Au4Zn3In (Pmma) | DFT-r2SCAN | reflectance at a wavelength of 450 nm 79 % | reflectance at a wavelength of 550 nm 76 % | reflectance at a wavelength of 633 nm 75 % | reflectance at a wavelength of 650 nm 75 %
RhPtIn4 (P4/mmm) | DFT-r2SCAN | reflectance at a wavelength of 450 nm 41 % | reflectance at a wavelength of 550 nm 50 % | reflectance at a wavelength of 633 nm 69 % | reflectance at a wavelength of 650 nm 73 %
tetragonal CuAlOSe (P4/nmm) | DFT-r2SCAN | reflectance at a wavelength of 450 nm 42 % | reflectance at a wavelength of 550 nm 37 % | reflectance at a wavelength of 633 nm 37 % | reflectance at a wavelength of 650 nm 36 %
tetragonal Pt6AgZn (P4/mmm) | DFT-r2SCAN | reflectance at a wavelength of 450 nm 66 % | reflectance at a wavelength of 550 nm 68 % | reflectance at a wavelength of 633 nm 72 % | reflectance at a wavelength of 650 nm 72 %
monoclinic Ca4RhPt (C2/c) | DFT-r2SCAN | reflectance at a wavelength of 450 nm 42 % | reflectance at a wavelength of 550 nm 50 % | reflectance at a wavelength of 633 nm 54 % | reflectance at a wavelength of 650 nm 55 %
Ca2Au7Ga2 (C2/m) | DFT-r2SCAN | reflectance at a wavelength of 450 nm 55 % | reflectance at a wavelength of 550 nm 67 % | reflectance at a wavelength of 633 nm 70 % | reflectance at a wavelength of 650 nm 71 %
CaCuGe2 (Cmcm) | DFT-r2SCAN | reflectance at a wavelength of 450 nm 46 % | reflectance at a wavelength of 550 nm 44 % | reflectance at a wavelength of 633 nm 50 % | reflectance at a wavelength of 650 nm 52 %
monoclinic Zr3Ni3Ga8 (C2/m) | DFT-r2SCAN | reflectance at a wavelength of 450 nm 51 % | reflectance at a wavelength of 550 nm 53 % | reflectance at a wavelength of 633 nm 53 % | reflectance at a wavelength of 650 nm 53 %
tetragonal LaNiRhGa2 (P4/nmm) | DFT-r2SCAN | reflectance at a wavelength of 450 nm 53 % | reflectance at a wavelength of 550 nm 58 % | reflectance at a wavelength of 633 nm 55 % | reflectance at a wavelength of 650 nm 55 %
LaZn3 (Cmcm) | DFT-r2SCAN | reflectance at a wavelength of 450 nm 64 % | reflectance at a wavelength of 550 nm 63 % | reflectance at a wavelength of 633 nm 62 % | reflectance at a wavelength of 650 nm 62 %
trigonal Pd6S (P-31c) | DFT-r2SCAN | reflectance at a wavelength of 450 nm 50 % | reflectance at a wavelength of 550 nm 54 % | reflectance at a wavelength of 633 nm 59 % | reflectance at a wavelength of 650 nm 59 %
tetragonal Au5SnSi (P4/mmm) | DFT-r2SCAN | reflectance at a wavelength of 450 nm 61 % | reflectance at a wavelength of 550 nm 68 % | reflectance at a wavelength of 633 nm 71 % | reflectance at a wavelength of 650 nm 71 %